Computed values

| formula | symmetry | case | functional | remark | result |
|---|---|---|---|---|---|
| ordered Sn0.5Ge2.5C | Cm | B incorporated on the C sublattice (B_{C}) (next to 4 Ge), 1 out of 8 | LDA | - | average DOS within approximately ±0.4 eV of the Fermi level 0.082 states/eV per atom |
| Cu2GeS3 | Imm2 | As incorporated on the S sublattice (As_{S}) (next to 3 Cu and 1 Ge), 1 out of 15 | TASK | - | average DOS within approximately ±0.4 eV of the Fermi level 0.182 states/eV per atom |
| Bi3TeSe3 | P21/m | - | PBEsol | - | average DOS within approximately ±0.4 eV of the Fermi level 0.320 states/eV per atom |
| In2GaTe2Se | I4mm | neutral vacancy on the Ga sublattice (V_{Ga}), supercell size: 30 atoms | HSEsol | - | average DOS within approximately ±0.4 eV of the Fermi level 0.345 states/eV per atom |
| ZrNi2Si2 | I4/mmm | In incorporated on the Si sublattice (In_{Si}), 1 out of 10 | HSE06 | - | average DOS within approximately ±0.4 eV of the Fermi level 0.394 states/eV per atom |
| HfZr3C2N2 | Pmm2 | Nb substituting for Zr (site 3 of 3), 1 in 12 | OFR2 | - | average DOS within approximately ±0.4 eV of the Fermi level 0.265 states/eV per atom |
| ordered Ta1.5Nb0.5WRu | Pmm2 | - | r2SCAN | doubtful: the average over energy may be far from the value at the Fermi level itself, and can even change the other way | average DOS within approximately ±0.4 eV of the Fermi level 0.485 states/eV per atom |
| SrAu10Zn2 | P-1 | neutral interstitial Au (Au_{i}), supercell size: 26 atoms | SOGGA11 | - | average DOS within approximately ±0.4 eV of the Fermi level 0.284 states/eV per atom |
| A15 Mo3Si | Pm-3n | Li incorporated on the Si sublattice (Li_{Si}), 1 out of 8 | PBEsol | - | average DOS within approximately ±0.4 eV of the Fermi level 0.471 states/eV per atom |
| Ca2Mg3Ir | P63/mmc | - | vdW-DF | - | average DOS within approximately ±0.4 eV of the Fermi level 0.577 states/eV per atom |
| Ca3Zn4 | Immm | - | optB88-vdW | - | average DOS within approximately ±0.4 eV of the Fermi level 0.683 states/eV per atom |
| Ti2MnTe6 | P-3m1 | neutral vacancy on the Te sublattice (V_{Te}) (site 1 of 3), supercell size: 36 atoms | r2SCAN | - | average DOS within approximately ±0.4 eV of the Fermi level 0.389 states/eV per atom; spin polarization near the Fermi level 25.39 %; total spin magnetic moment of the cell 14.26 μB; highest spin magnetic moment among all atomic sites 3.955 μB |
| UMoC2 | Pnma | - | rVV10 | - | average DOS within approximately ±0.4 eV of the Fermi level 0.993 states/eV per atom |
| SrCu3O4 | Pm-3n | Sb incorporated on the Cu sublattice (Sb_{Cu}), 1 out of 12 | HISS | - | average DOS within approximately ±0.4 eV of the Fermi level 0.237 states/eV per atom |
| Li2ScMnSe4 | P2/m | neutral vacancy on the Se sublattice (V_{Se}) (next to 3 Li, 2 Mn and 1 Sc), supercell size: 32 atoms | r2SCAN+rVV10 | - | average DOS within approximately ±0.4 eV of the Fermi level 0.144 states/eV per atom; spin polarization near the Fermi level 99.35 %; total spin magnetic moment of the cell 18 μB; highest spin magnetic moment among all atomic sites 4.438 μB |
| Ti3Pt2Zn | Pmma | Zr incorporated on the Ti sublattice (Zr_{Ti}) (next to 4 Pt, 4 Ti and 4 Zn), 1 out of 12 | HSE06 | - | average DOS within approximately ±0.4 eV of the Fermi level 0.377 states/eV per atom; spin polarization near the Fermi level 15.58 % |
| ordered Mg1.5Zn0.5IrSi | P3m1 | neutral Mg-on-Ir antisite (Mg_{Ir}) (site 2 of 2), supercell size: 32 atoms | PBEsol | - | average DOS within approximately ±0.4 eV of the Fermi level 0.204 states/eV per atom |
| K2PdNiH6 | P-3m1 | Al incorporated on the Ni sublattice (Al_{Ni}), 1 out of 6 | r2SCAN | - | average DOS within approximately ±0.4 eV of the Fermi level 0.118 states/eV per atom; spin polarization near the Fermi level -13.60 % |
| YbIn | Pm-3m | - | HSE06 | - | average DOS within approximately ±0.4 eV of the Fermi level 0.417 states/eV per atom |
| TiRhSi | Pnma | - | HSE06 | - | average DOS within approximately ±0.4 eV of the Fermi level 0.544 states/eV per atom; G_Hill 105.5 GPa; VRH Young's modulus 271.2 GPa; ν_H 0.285; polycrystalline longitudinal sound velocity 7.083 km/s; transverse wave speed c_T in a polycrystalline solid 3.884 km/s |
| MoSi2-type Ti2Pd | I4/mmm | Pt incorporated on the Pd sublattice (Pt_{Pd}), Pt doping level: 20% | r2SCAN | - | average DOS within approximately ±0.4 eV of the Fermi level 0.676 states/eV per atom |
| BaCu3S3 | R-3 | I incorporated on the S sublattice (I_{S}), 1 out of 12 | PBEsol | doubtful: the average over energy may be far from the value at the Fermi level itself, and can even change the other way | average DOS within approximately ±0.4 eV of the Fermi level 0.511 states/eV per atom |
| HfCuGeSi | P4/nmm | - | r2SCAN | - | average DOS within approximately ±0.4 eV of the Fermi level 0.329 states/eV per atom |
| Fe6BGe2 | P-62m | Pb incorporated on the Ge sublattice (Pb_{Ge}), 1 out of 6 | PBEsol | - | average DOS within approximately ±0.4 eV of the Fermi level 0.699 states/eV per atom; spin polarization near the Fermi level -49.24 %; total spin magnetic moment of the cell 37.77 μB; highest spin magnetic moment among all atomic sites 2.305 μB |